First-principles data

crystal, symmetry, system, method, remark, result
ZrCl4 adsorbed on bare TiC(100), -, "coverage 0.82 per nm², intact", r²SCAN+rVV10, -, closest bonding distance of adsorbate Cl to surface Ti 2.64 Å; closest bonding distance of adsorbate Zr to surface C 2.11 Å; largest change in Zr–Cl bond distance upon adsorption 0.133 Å
H-terminated Si(110) (apart from the reaction site), -, "band of the Si-H stretch of SiH bonded to three Si (2 modes per cell) beside the reacting site before the step SiH3Cl(g) → SiH3* + Cl* (at two bonded surface atoms (bare Si and bare Si)), cell area 1.3 nm²", rev-vdW-DF2, not checked against measurements, infrared intensity per cell for polarization perpendicular to the surface 17 km/mol
HfO2, Pca2_1, "(Si_Hf + Si_Hf) complex, charge -1, spin 1/2, about C1 symmetry, nucleus: O with 2 Si at 1.69 to 1.81 Å and 1 Hf at 2.53 Å, 1.69 Å from the atom with the most spin", DD-PBE0 on HSE06 geometries, "this charge is never the stable one; the electron may be partly the host's own; the sign means little, as η is near 1", oxygen-17 quadrupole coupling constant (QCC) -5.03 MHz
polar orthorhombic (Pca21) HfO2 with Ca on 3.12% of the cation sites and Ta on 6.25% of the cation sites, -, "stress-free, one quasi-random Hf29Ta2CaO64 cell", r²SCAN+rVV10, not checked against measurements, average ion-clamped dielectric constant ε∞ 4.77
antipolar orthorhombic (Pbca) Hf0.5Zr0.5O2 with La on 3.12% of the cation sites and P on 3.12% of the cation sites, -, "stress-free, one quasi-random Hf15Zr15LaPO64 cell", r²SCAN+rVV10, -, effective coordination number of lanthanum 6.8; mean bond length of lanthanum atoms 2.367 Å; effective coordination number of hafnium 6.7; mean bond length of hafnium atoms 2.132 Å; effective coordination number of zirconium 6.6; mean bond length of zirconium atoms 2.143 Å
zinc-blende ZnSe, F-43m, "vacancy of Zn, in its lowest form at each charge", DD-r²SCAN, not checked against measurements, "V_rel (q = -2, EF = VBM) -11.9 Å³; charge-state -2 relaxation volume, Fermi level pinned to the conduction band edge -34.3 Å³; slope of defect formation energy vs. (001) biaxial tensile strain, charge state -2, Fermi level at VBM 41 meV/%; dE_f/dε (uniaxial stress ∥ [110], tensile ε > 0, q = -2, EF = E_VBM) 21 meV/%"
initially clean bixbyite In2O3(111) after adsorption of 6.8 HCl/nm², -, 1.78 nm² surface cell, r²SCAN+rVV10, "a rebuilt layer, which a real surface needn't reach; from a provisional projection", "initial mean ICOHP of intact O–In backbonds, surface O later bonded to 1 added H -4.00 eV; back-bond strength as mean ICOHP after modification, intact O–In bonds of surface O bonded to 1 added H -3.18 eV"
gas-phase dissociative ionization e⁻ + CoH(iPr-amd) → CoH + iPr-amd⁺ (rearranged) + 2 e⁻, -, "iPr-amd: N,N'-diisopropylacetamidinato", r²SCAN-D4//ωB97X-D3(BJ), not checked against measurements, reaction threshold energy from thermochemistry at 0 K 9.15 eV
HfAu3, Pmmn, with lattice parameters ordered a < b, HSE06, not checked against measurements, "ρλ along the a axis at constant λ 16.8 ×10⁻¹⁶ Ω m²; product of bulk resistivity and electron mean free path for current along b, with constant mean free path 9.67 ×10⁻¹⁶ Ω m²; ρλ along the c axis at constant λ 23.5 ×10⁻¹⁶ Ω m²; orientation-averaged ρ₀λ figure of merit in the constant-mean-free-path approximation 14.6 ×10⁻¹⁶ Ω m²"
addition reaction WOCl4 + HBr → W(OH)BrCl4 in the gas phase, -, -, transition-state theory with Eckart tunneling on r²SCAN-D4//ωB97X-D3(BJ), not checked against measurements; may be far slower at low pressure, common logarithm of the high-pressure limiting rate coefficient in cm³ molecule⁻¹ s⁻¹ at 100 °C -22.8; common logarithm of the high-pressure limiting rate coefficient in cm³ molecule⁻¹ s⁻¹ at 200 °C -20.9; common logarithm of the high-pressure limiting rate coefficient in cm³ molecule⁻¹ s⁻¹ at 300 °C -19.5; common logarithm of the high-pressure limiting rate coefficient in cm³ molecule⁻¹ s⁻¹ at 400 °C -18.6
amorphous Al2O3 film on amorphous InGaZn4O7, -, O atom (bonded to 3 Al at 1.78 to 1.85 Å; 5.7 Å from the defect's centre; 2.4 Å into the amorphous Al2O3 from the interface) at interstitial O (charge -2; 0.3 Å into the amorphous Al2O3 from the interface) in a stack, HSE06, one small model of the interface; includes a wider rearrangement of the stack; atoms move off their sites, "q_O (IAO, ground state) -0.91 e"
"SiH3Cl* → SiH3* + Cl* elementary reaction on Si-terminated MnP-type RhSi ((011) facet, axes b < a < c) with an F precoverage of 10.1 per nm²", -, surface cell area 1.58 nm², RPBE//rev-vdW-DF2, "the layer has a lower arrangement that the search missed; the barrier may be too high, as the path starts above the reactants' lowest state; the surface itself rearranges; counts from the reactant's rearranged layer; the top may be too high, as its layer is in a higher form than the reactant's; may include a further rebuilding of the surface; a lower path, on which other bonds change too, may exist; DFT didn't follow the whole path; it binds differently on the clean surface; the clean surface's value is doubtful", "TS energy shift, covered minus clean surface, gas-referenced 4.01 eV"